DFT results

When ZnTlAsO4 (space group P21) is calculated with DFT (r2SCAN), the energy above hull is 0.0 meV/atom, the cohesive energy is 3.97 eV/atom, the density is 6.02 g/cm³ and the formation energy with spin-orbit coupling is -1.403 eV/atom.